Computed values

intermetallic Pd2Al3 [P-3m1], O at a vacancy of Pd near Pd on Al's site, in place of one Al atom on the 2d site
functional: r2SCAN meta-GGA
ΔV_rel, 180-site supercell: -6.1 Å^3
shortest defect–Al distance: 1.89 Å
Bader charge of the O defect atom: -1.86 e

low-density amorphous structure of InGaZnO4 at 4.75 grams per cubic centimetre, O atom (neighbours Ga at 1.85 Å (which has 4 O), Zn at 1.99 Å (4 O), In at 2.04 Å (5 O)), undefected host, quenched structure no. 6, broadening width 1 eV, energies corrected to reproduce the experimental peak in ZnO
functional: r²SCAN with half a core hole
remark: not checked against measurements; a learned potential made the glass
O K-edge absorption cross section at the 1st of 3 peaks: 1.15 Mb
maximum cross-section σ_max of O K-edge absorption peak 2 of 3: 0.96 Mb
O K-edge XANES peak cross-section (peak 3 of 3): 0.50 Mb

calcium-doped wurtzite ZnS (16.7% of cation sites), σ = 0, Zn40Ca8S48 SQS (one configuration), lowest path found for P reversal of 48 f.u., no constraint on the path
functional: HSE06 on r²SCAN+rVV10 geometries
remark: not checked against measurements
polarization reversal barrier: 56.5 meV per formula unit

CH3N(CH3)CH2CH(ads) → N(CH3)2(ads) + CH2CH(ads) on NiSi(010) (Ni–Si termination, axis order b < a < c)
functional: rev-vdW-DF2
length of the breaking C-N bond in the transition state: 2.35 Å
TS imaginary mode frequency with a frozen slab (absolute value): 139 cm⁻¹
net charge on the adsorbate at the saddle point (Bader partitioning): -1.43 e
E_ZPE(TS) − E_ZPE(IS): -0.16 eV

non-crystalline AlF3, reaction Al(TMEDA)* + 3 F* → Al vacancy + AlF3(TMEDA)(g) (TMEDA = tetramethylethylenediamine) at a top Al atom (originally bonded to 5 F), A = 1.39 nm² per surface cell
functional: RPBE//r²SCAN+rVV10
remark: not checked against measurements; a state may be metastable; one site of one small amorphous model
etch product desorption energy: 1.59 eV

SiO2/4H-SiC (polar faces, model 3), C atom (bonded to 4 Si at 1.87 to 1.89 Å; 4.9 Å from the defect's centre; 3.9 Å into the 4H-SiC from the interface at the Si face (0001) of 4H-SiC) at interstitial H (charge -1; 7.0 Å into the 4H-SiC from the interface at the C face (000-1) of 4H-SiC) in a stack
functional: PBEsol ΔSCF on HSE06 geometries
remark: atoms' shifts narrowly missed their lab check; one small model of the interface
C 1s binding energy shift with respect to the average in the interior of defect-free 4H-SiC: -0.39 eV
C 1s binding energy shift due to initial-state effects, relative to the line averaged over the 4H-SiC interior before the defect is introduced: -0.42 eV
final-state shift ΔE_final(C 1s) vs. the mean line inside defect-free 4H-SiC: 0.03 eV

added fluorine atom in amorphous Hf41Si11N48, in one cell, at the highest saddle of the easiest endless path, with nearby atoms Hf 2.12, Hf 2.12, Hf 2.20, N 2.40 Å away, without zero-point energy
functional: PBEsol on rescaled r²SCAN geometries
remark: not checked against measurements; a most stable site has a host atom moved to another place, and a lower one may have been missed; for H in metallic glasses such barriers are mostly above the measured ones; a learned potential made the glass
activation energy for diffusion Q_d: 2.33 eV

SiO2-capped Si0.75Ge0.25(001) pseudomorphically strained to silicon, interstitial H (charge +1; 0.4 Å into the amorphous SiO2 from the interface; nearest its centre are H at 0.0 Å, Si at 1.5 Å and O at 2.4 Å) in a stack
functional: PBEsol on HSE06 geometries
remark: atoms' shifts narrowly missed their lab check; one small model of the interface; the alloy is an ordered stand-in; includes a wider rearrangement of the stack
defect-induced initial-state ΔE_B(Si 2p) for one atom at a distance of 1.5 Å from the defect center: 0.62 eV
defect-induced initial-state ΔE_B(O 1s) for one atom at a distance of 2.4 Å from the defect center: 0.72 eV
defect-induced initial-state ΔE_B(O 1s) for one atom at a distance of 2.5 Å from the defect center: 0.59 eV
defect-induced initial-state ΔE_B(O 1s) for one atom at a distance of 2.6 Å from the defect center: 2.43 eV
defect-induced initial-state ΔE_B(O 1s) for one atom at a distance of 2.7 Å from the defect center: 0.43 eV
defect-induced initial-state ΔE_B(O 1s) for one atom at a distance of 2.9 Å from the defect center: 0.40 eV

α-gallium nitride, beryllium replacing gallium, charge 0, spin 1/2, about C3v symmetry, nucleus: Ga with 4 N at 1.95 Å, 2.98 Å from the atom with the most spin
functional: HSE06 hybrid DFT
remark: the isotropic part lacks core polarization
⁶⁹Ga principal hyperfine coupling constant (smallest in magnitude): -4.67 MHz
intermediate-magnitude principal value of the ⁶⁹Ga hyperfine tensor: -5.67 MHz
principal value of A(⁶⁹Ga) with the greatest magnitude: -5.67 MHz

N vacancy with added H near the interface of Si3N4 on the polar faces of GaN, in the GaN, 3.9 Å away from interface 1 with Si3N4, gallium face (0001)
functional: HSE06 hybrid DFT
remark: one site in one model
spin-only total magnetic moment of the supercell, charge state 0: 0.00 μ_B
d(H–Ga), shortest bond of the H atom, q = 0: 1.563 Å
IAO partial charge on H (charge state 0): -0.17 e

a-InGaZnO (In:Ga:Zn = 10:1:1), In atom (bonded to 6 O at 2.09 to 2.28 Å), defect-free, melt-quenched sample 7
functional: LAK on r²SCAN geometries
remark: such values missed their lab check, which had only other elements; a learned potential made the glass
¹¹⁵In nuclear quadrupole coupling constant (C_Q): -190 MHz

an isolated pair of neutral Al and Ru atoms, lowest electronic state found, head-on collision, by centre-of-mass energy
functional: scalar-relativistic CCSD(T)
remark: not checked against measurements; less sure, as one determinant describes the pair poorly
apsis of the collision at 300 eV: 0.749 Å

the reaction H2* → 2 H* on Rh(211) precovered with 2.2 (Cp) per nm², 1.78 nm² cell
functional: harmonic transition-state theory on optB88-vdW//rev-vdW-DF2
remark: the same calculation in rev-vdW-DF2 missed its lab check on clean surfaces' barriers; the layer rearranges into a higher form than its reference, and a lower one may exist
base-10 logarithm of the per-site reverse rate constant in s⁻¹ at 300 °C and unit coverages: 4.9
log10 of the probability of reaction per impinging gas molecule at 300 °C, provided the layer does not block it: -2.7

HZO (HfZrO4) [Pc], pair made of magnesium replacing hafnium and strontium replacing hafnium, polar orthorhombic phase, Hf and Zr in alternate (001) planes, charge -1, spin 1/2, about C1 symmetry, nucleus: Mg with 7 O at 1.92 to 2.31 Å, part of the defect, 2.13 Å from the atom with the most spin
functional: PBEsol on HSE06 geometries
remark: this charge is never the stable one
²⁵Mg NQCC: -9.33 MHz
Voronoi atomic spin population ρ: -0.003 electrons

bimolecular gas-phase exchange Mo(CH3)Cl3 + Al(CH3)3 → Mo(CH3)2Cl2 + Al(CH3)2Cl
functional: PW6B95-D3(BJ)//ωB97X-D3(BJ)
remark: not checked against measurements
enthalpy of reaction at 298 K: -39.7 kJ/mol

amorphous In-Ga-Zn oxide (In:Ga:Zn = 1:4:1), H atom (neighbours Ga at 1.62 Å (which has 3 O), Zn at 1.76 Å (4 O); nearest O at 2.64 and 2.64 Å) at an O vacancy holding one H (charge +1; as H on metal; the missing O was bonded to 1 In, 2 Ga and 1 Zn; nearest metals Ga at 1.8 Å, Zn at 2.1 Å, Ga at 2.3 Å, In at 2.4 Å and Ga at 3.5 Å)
functional: HSE06 on r²SCAN geometries
remark: such values missed their lab check, which had only other elements; a learned potential made the glass
nuclear quadrupole coupling constant C_Q of ²H: 0.077 MHz
quadrupolar asymmetry parameter η_Q: 0.28

hydroxylated (0001) surface of α-Al2O3 with a bridging OH density of 15.3 nm⁻², N atom (in C8H17Cu2N2; bonded to 2 C and Cu; one of 2 alike) of the adsorbed product of the step O-H* + [Cu(iPr-amd)]2 → O-Cu2(iPr-amd)* + HiPr-amd (iPr-amd = N,N'-diisopropylacetamidinato), coverage 0.73 × 10¹⁴ cm⁻²
functional: PBEsol ΔSCF on r²SCAN+rVV10 geometries
remark: its lab check passed, but had no case like this; the product may have lower forms
N 1s BE (vs. E_vac of the adsorbate-free surface, one-point calibration to experiment): 402.59 eV

polar orthorhombic (Pca2_1) ZrO2, Sr on 3.12% of cation sites, compensating O vacancies on 1.56% of O sites, uncompensated O vacancies on 3.12% of O sites, relaxed lattice parameters and positions (zero stress), one Zr31SrO61 SQS, no configurational averaging
functional: DFT (PBEsol)
remark: not checked against measurements
lattice parameter a: 5.263 Å
lattice constant b: 5.053 Å
c-axis lattice constant: 5.080 Å

MgO [Fm-3m], Os on Mg's site, net spin 1 μB at charge +1 and 0 μB at charge 0
functional: HSE06 hybrid DFT
remark: the carrier changes its orbital on the way; from an extrapolated curve; such barriers missed their lab check, and real ones can be far lower
classical activation energy for hole capture at charge 0, from the CC diagram: 1.13 eV

ruthenium monosilicide (RuSi) [Pm-3m], shear plane (001), shear direction [100], remaining stresses zero
functional: r2SCAN meta-GGA
remark: past the first instability in r2SCAN
normal strain ε_n across the shear plane at γ = 14%: 0.6 %
normal strain ε_n across the shear plane at γ = 17.5%: 1.0 %
normal strain ε_n across the shear plane at γ = 21%: 1.6 %
normal strain ε_n across the shear plane at γ = 24.5%: 2.3 %
normal strain ε_n across the shear plane at γ = 28%: 3.6 %
normal strain ε_n across the shear plane at γ = 31.5%: 5.7 %

H_i near HfO2/In-terminated InP(001), 1.3 Å into the InP from interface 2, the lower cation-terminated (001) face of InP against HfO2, bonded to 1 O at charge +1, bonded to 1 Hf + 1 In at charge -1
functional: HSE06 hybrid DFT
remark: one site in one model; its depth differs with its charge
spin-only total magnetic moment of the supercell, charge state -1: 0.00 μ_B
d(H–In), shortest bond of the H atom, q = -1: 1.868 Å
IAO partial charge on H (charge state -1): -0.24 e

monoclinic hafnia, pair made of nitrogen replacing oxygen and an interstitial lithium atom, charge -1, spin 1/2, on the O site with 4 Hf at a mean 2.20 Å, about C1 symmetry, nucleus: Hf with 7 O at 2.04 to 2.26 Å, 5.76 Å from the atom with the most spin
functional: PBEsol on HSE06 geometries
remark: hardly checked against measurements for such a metal; this charge is never the stable one; the orbital term is left out, and may be large; the isotropic part lacks core polarization
isotropic component of the ¹⁷⁷Hf hyperfine tensor: 15.4 MHz
¹⁷⁷Hf dipolar HFC A_dip (A∥ = A_iso + 2A_dip): -0.69 MHz

clean Cu(100), ordered monolayer of the alcohol C8H18O (R-OH → RO* + ½ H2, R = octyl), 5.26 × 10¹⁴ molecules/cm², 2 per cell
functional: rev-vdW-DF2
remark: this kind of calculation missed its lab check; such changes were mostly too negative
ΔΦ: -1.31 eV

AlSb (F-43m) with Se on 6.25% of the Sb sites (1.1×10²¹ cm⁻³), periodic array of neutral dopants, at the undoped r2SCAN+rVV10 lattice
functional: r2SCAN meta-GGA
remark: the same calculation in HSE06 missed its lab check
Δm*_opt/m*_opt due to SOC (rigid-band undoped host, same electron count): 1 %

monoclinic zirconium dioxide [P21/c], manganese replacing zirconium, charge +1, spin 2, about C1 symmetry, nucleus: O with 1 Mn at 1.87 Å and 2 Zr at 2.10 Å, 1.87 Å from the atom with the most spin
functional: HSE06 hybrid DFT
a_iso(¹⁷O): -0.11 MHz
uniaxial hyperfine constant b of the oxygen-17 nucleus (A∥ = a + 2b): 4.08 MHz
¹⁷O NQCC: -4.55 MHz
electric field gradient asymmetry parameter: 0.23
Voronoi atomic spin population ρ: -0.009 electrons
p-projected spin magnetization within the atom's PAW sphere: -0.017 electrons

a-InGaZnO (In:Ga:Zn = 4:1:1), In atom (bonded to 6 O; 3.62 Å from the defect) at an O vacancy (charge +2; the missing O was bonded to 3 In; nearest metals In at 2.3 Å, In at 2.4 Å, In at 2.8 Å, In at 3.6 Å and In at 3.6 Å)
functional: LAK on r²SCAN geometries
remark: such values missed their lab check, which had only other elements; a learned potential made the glass; includes a lasting rearrangement of the glass
¹¹⁵In nuclear quadrupole coupling constant (C_Q): 265 MHz

W(110) with an adatom, reaction W* + 6 CO(g) → W(CO)6(g) at the added W atom (originally bonded to 4 W), 1.77 nm² cell
functional: r²SCAN+rVV10
remark: not checked against measurements
overall reaction energy per atom removed: -6.28 eV

amorphous In-Ga-Zn oxide (In:Ga:Zn = 2:3:1), Ga atom (bonded to 5 O at 1.85 to 2.09 Å), defect-free, quenched sample 7
functional: r²SCAN with semicore states
remark: such values missed their lab check; a learned potential made the glass
⁷¹Ga NMR quadrupolar coupling parameter C_Q: -23.6 MHz

interstitial O near the amorphous-SiO2-on-amorphous-InGaZnO4 interface (model 2), in InGaZnO4 (amorphous), d = 4.0 Å from interface 2, bonded neighbours 2 In + 1 Zn and 2 In + 1 Zn in charge states +1 and -2, respectively
functional: HISS
remark: one site in one model; a metastable level in HSE06; the glass itself may hold the carrier; the defect moves or rebonds away from this site; not converged with the cell's size; its depth differs with its charge; the same calculation in HSE06 missed its lab check
thermodynamic transition level ε(0/-1) relative to the valence band maximum of amorphous InGaZnO4: 2.70 eV

α-quartz germania [P3121], pair made of an oxygen vacancy and an interstitial hydrogen atom, charge +1, C1 symmetry, local vibrational mode: the highest of 4, mainly a stretch of O-H
functional: r2SCAN meta-GGA
remark: rough, as the stretch pulls hard on its neighbours
change in harmonic wavenumber upon deuteration at the defect's H site: -867.9 cm⁻¹
harmonic H/D frequency ratio with the defect's H replaced by D: 1.371
¹⁶O → ¹⁸O isotope shift of the harmonic frequency for an O atom 1.00 Å from the defect H atom: -11.2 cm⁻¹

diamond cubic Si [Fd-3m], interstitial Be, charge +1, spin 1/2, about D3d symmetry, nucleus: Si with 1 Be at 2.30 Å and 4 Si at 2.35 to 2.43 Å, 2.3 Å from the atom with the most spin, mean of 6 alike
functional: DD-PBE0 on HSE06 geometries
Voronoi atomic spin population ρ: 0.023 electrons

one more I atom on CoSi(100) with Co/Si termination and 5.1 I per nm² already adsorbed, lateral cell area: 1.17 nm²
functional: r²SCAN+rVV10//rev-vdW-DF2
remark: the same calculation in rev-vdW-DF2 missed its lab check on clean surfaces; the layer rearranges into a higher form than its reference, and a lower one may exist; the search may have missed a lower arrangement of the layer; the slab's lower magnetic state isn't used
chemisorption or physisorption energy (negative if bound): -1.35 eV
coverage-induced change in adsorption energy from the clean surface (positive if weaker): 1.44 eV